VNb₆In [Pm3̄, #200] by DFT-LDA => electronic density of states near the Fermi level (within about 0.2 eV) 1.060 states/eV per atom
Mg4Cu3Ga [P4/mmm] by DFT (PBEsol) => electronic density of states near the Fermi level (within about 0.2 eV) 0.300 states/eV per atom
Hf₃ZrN₄ [Pmmm, #47] by BLYP => electronic density of states near the Fermi level (within about 0.2 eV) 0.328 states/eV per atom
ZrV2Ga4 [I4/mmm] by DFT (PBEsol) => electronic density of states near the Fermi level (within about 0.2 eV) 0.352 states/eV per atom
Sn5Ge2Si3 [R3m] by MN15-L => electronic density of states near the Fermi level (within about 0.2 eV) 0.141 states/eV per atom
Ga2PN [P4/mmm], -1.2% biaxial strain in the (001) plane by rev-vdW-DF2 => electronic density of states near the Fermi level (within about 0.2 eV) 0.425 states/eV per atom, average vF 5.408 10⁵ m/s, strain energy per atom 3.495 meV atom⁻¹, average of the two in-plane principal stresses (tension taken as positive) -3.477 GPa
Ti₅MoCo₄ [P4/mmm, #123], ε_biax = +1.5% in the (110) plane by rMS-RPBEl => electronic density of states near the Fermi level (within about 0.2 eV) 1.044 states/eV per atom
Lu2PdAg [P4/mmm], on the lattice of Sc2PdAg by DFT (r2SCAN) => electronic density of states near the Fermi level (within about 0.2 eV) 0.600 states/eV per atom, average vF 6.275 10⁵ m/s
ZrTi₂Ru₃ [P4/mmm, #123] by DFT (r2SCAN) => electronic density of states near the Fermi level (within about 0.2 eV) 0.245 states/eV per atom, unscreened plasma energy averaged over polarisation directions 4.504 eV, basal-plane Drude plasma energy ħω_p 4.564 eV, c-axis Drude plasma frequency 4.380 eV, orientation-averaged ρλ product 17.42 10⁻¹⁶ Ω m², in-plane ρ0 × λ (⊥ c) 17.22 10⁻¹⁶ Ω m²
W4Ru3 [R3m], on the lattice of W4Mo3 by hybrid DFT (HSE06) => electronic density of states near the Fermi level (within about 0.2 eV) 0.525 states/eV per atom
Nb₂Mo₃N₅ [P6̄m2, #187] by LDA (VWN) => electronic density of states near the Fermi level (within about 0.2 eV) 0.390 states/eV per atom
PdNiSi [P4/nmm], on the lattice of PdNiGe by r²SCAN+rVV10 => electronic density of states near the Fermi level (within about 0.2 eV) 0.146 states/eV per atom